Computed values

* amorphous InGaZnO4 of low density (4.75 g/cm³), O atom (bonded to 1 In, 1 Ga and 1 Zn; 2.16 Å from the defect) at an O vacancy holding one H (charge +1; as H on metal; the missing O was bonded to 2 In and 1 Ga; nearest metals Ga at 1.7 Å, In at 2.1 Å, Zn at 3.3 Å, In at 3.4 Å and In at 3.6 Å): HSE06 on r²SCAN geometries (remark: such values missed their lab check; a learned potential made the glass; includes a lasting rearrangement of the glass) quadrupole coupling C_Q of ¹⁷O 4.25 MHz